Calculated properties

bare RuAl(110), surface Ru atom (bonded to 6 Al and 4 Ru, and to O of the adsorbate; 0.1 Å above the adsorbate-free surface's top heavy atom) beside intact adsorbed H2O2, coverage 1.00 per nm² / r2SCAN ΔSCF on r2SCAN+rVV10 geometries (remark: its lab check passed, but had no case like this; at best metastable, as a reacted form is lower) / E_B(Ru 3d5/2) − E_B(substrate Ru 3d5/2): 0.17 eV / Ru 3d5/2 initial-state shift vs. the substrate line: 0.32 eV / Ru 3d5/2 core-level shift from the substrate line (final-state part only): -0.15 eV